crystal & symmetry & system & method & remark & result \\
\hline
ordered RbMg0.5Zn0.5F3 & #225 & - & LDA & doubtful & hole eff. mass (directional harmonic avg.) 4.618 m_0 \\
Ti2TaWN2 & #99 & - & r2SCAN+SOC & - & E_f -0.60 eV atom⁻¹ \\
PbCu2O3 & #10 & - & HSE06 & - & calculated bandgap energy 0.00 eV \\
LiLaCoAl2 & P4/mmm & - & HSE06 & - & DOS near EF (about ±0.2 eV) 0.414 states/eV per atom \\
LiHf4InC2 & #187 & - & r2SCAN & - & DOS near EF (about ±0.2 eV) 0.496 states/eV per atom \\
CuBSSe & #9 & - & HSE06 & - & bulk modulus 105 GPa \\
Ca2AsSb2 & #71 & - & r2SCAN & - & volume per atom 27.3 Å³ per atom \\
NbNiPt2 & #59 & - & HSE06 & - & DOS near EF (about ±0.2 eV) 0.350 states/eV per atom \\
ZrInZn2 & P4/mmm & - & PBEsol & - & resistivity ρ at 300 K 14.6 uOhm cm \\
BaCuZnGa2 & #119 & - & PET-MAD-S 1.6 (machine-learned potential) & - & E_f -0.33 eV atom⁻¹ \\
CdGe3I8 & #166 & - & HSE06 & - & calculated bandgap energy 2.50 eV \\
W3MoS3Se5 & P3m1 & +2% biaxial strain in the (0001) plane, other dimensions held & r2SCAN+D3(BJ) & - & ΔE vs. the undeformed cell 12.48 meV/atom; avg. in-plane stress (+ = tension) 4.927 GPa \\
AuSn2 & #58 & (010) biaxial strain, ε = +4.5% & LDA (VWN) & - & DOS near EF (about ±0.2 eV) 0.443 states/eV per atom \\
CsZnTlF4 & #107 & +3% [001] uniaxial strain & LDA & - & minimum optical phonon frequency ω_min at the Γ point (imaginary modes negative) 37.84 1/cm; average high-frequency dielectric constant 3.070; long-wavelength refractive index n∞ averaged over polarisation directions 1.752; ne − no -0.052 \\
AgCu2Al4 & Cmmm & - & r2SCAN+SOC & - & volume per atom 15.2 Å³ per atom \\
SrPt4Ag & #216 & - & HSE06 & doubtful: it includes the strain energy of another functional's geometry & E_f -0.55 eV atom⁻¹ \\